DFT results

Co4Cs4O9 (P1) by r2SCAN+U -> net spin moment 0.00 μ_B/atom
ReCuBa2O6 (I4mm) by DFT-r2SCAN -> net spin moment 0.00 μ_B/atom
PdNa2Te2 (Cmc2_1) by DFT-HSE06 -> net spin moment 0.00 μ_B/atom
SnCuAu2 (P6_3/mmc) by DFT-r2SCAN -> net spin moment 0.00 μ_B/atom
Cr2CF2 (P-3m1) by r2SCAN+rVV10 -> net spin moment 0.00 μ_B/atom
Gd6CoCl10 (P-1) by r2SCAN+rVV10 -> net spin moment 0.00 μ_B/atom
cesium hexachloroselenate (P4_2/m) by r2SCAN+rVV10 -> net spin moment 0.00 μ_B/atom
YZnInO4 (R3m) by DFT-HSE06 -> net spin moment 0.00 μ_B/atom
Ga2ZnBa2Si (P-6m2) by DFT-r2SCAN -> net spin moment 0.02 μ_B/atom
iron(III) fluoride (P4_2/mnm) by r2SCAN+U -> net spin moment 0.00 μ_B/atom
AgCd2GaS4 (Pmn21) by HSEsol -> net spin moment 0.00 μ_B/atom
β-sodium azide by DFT-HSE06 -> net spin moment 0.00 μ_B/atom
SnCdFr2Po4 (C2) by DFT-r2SCAN -> net spin moment 0.00 μ_B/atom
HfBaLi2Si2O8 (P312) by DFT-HSE06 -> net spin moment 0.00 μ_B/atom
YPtGe (P63/mmc) by DFT-r2SCAN -> net spin moment 0.00 μ_B/atom
ThP2 (P4/nmm) by DFT-r2SCAN -> net spin moment 0.00 μ_B/atom
SnMg2Se4 (I-4) by r2SCAN+rVV10 -> net spin moment 0.00 μ_B/atom
Ga2Au2Sr (P4/nmm) by DFT-r2SCAN -> net spin moment 0.00 μ_B/atom
Na2Cu2ZrS4 (C2/m) by DFT-r2SCAN -> net spin moment 0.00 μ_B/atom
manganese(II) oxide (Pa-3) by r2SCAN+U -> net spin moment 0.00 μ_B/atom
Hf2Se3S (P-3m1) by r2SCAN+rVV10 -> net spin moment 0.00 μ_B/atom
TlIF6 (P1) by DFT-r2SCAN -> net spin moment 0.00 μ_B/atom
Ni8FeMg2Ca (R-3m) by DFT-r2SCAN -> net spin moment 0.55 μ_B/atom
InSBr (Pmmn) by r2SCAN+rVV10 -> net spin moment 0.00 μ_B/atom